r2SCAN+rVV10 gives K2MgPu2Se6 (#12) an enthalpy of formation of -1.55 eV atom⁻¹.
r2SCAN meta-GGA predicts that B6CrV2 (#191) has an enthalpy of formation of -0.63 eV atom⁻¹.
r2SCAN meta-GGA predicts that As2CoPd3 (#72) has an enthalpy of formation of -0.29 eV atom⁻¹.
r2SCAN meta-GGA predicts that Cu2O2Se2TbTm (#99) has an enthalpy of formation of -2.21 eV atom⁻¹.
r2SCAN meta-GGA gives Ti3VGa2 (P-3m1) an enthalpy of formation of -0.45 eV atom⁻¹.
r2SCAN+rVV10 predicts that Bi3Na3PaSe8 (#166) has an enthalpy of formation of -0.99 eV atom⁻¹.
r2SCAN meta-GGA predicts that Cr5Se4Te4 (#12) has an enthalpy of formation of -0.60 eV atom⁻¹.
r2SCAN+rVV10 gives C7H8ClNOZn (#19) an enthalpy of formation of -0.30 eV atom⁻¹.
r2SCAN+rVV10 predicts that F6PbTh (#13) has an enthalpy of formation of -3.76 eV atom⁻¹.
r2SCAN meta-GGA gives LaMg4Pt2 (#136) an enthalpy of formation of -0.75 eV atom⁻¹.
r2SCAN+U predicts that Ca5Co4Fe4O24Sr3 (#1) has an enthalpy of formation of -2.05 eV atom⁻¹.
r2SCAN+U predicts that LiMoO8Sb2 (#65) has an enthalpy of formation of -1.80 eV atom⁻¹.
r2SCAN meta-GGA predicts that Fe4ZnGaC2 (P-6m2) has an enthalpy of formation of 0.12 eV atom⁻¹.
r2SCAN+rVV10 gives Br6LiPuTl (#163) an enthalpy of formation of -1.47 eV atom⁻¹.
r2SCAN+rVV10 gives Br2O2Sr2Zn (#139) an enthalpy of formation of -2.42 eV atom⁻¹.
r2SCAN+rVV10 predicts that Pm2PrRb3S6 (#12) has an enthalpy of formation of -2.13 eV atom⁻¹.